Calculated properties

Cs2AuBi in Cmcm by PBEsol -> calculated min. direct gap 0.897 eV
C$_{4}$H$_{8}$N$_{2}$Se$_{4}$ in C2/m, #12 by optPBE-vdW (remark: doubtful: the gap is so narrow that the bands may be crossed or inverted) -> calculated min. direct gap 0.491 eV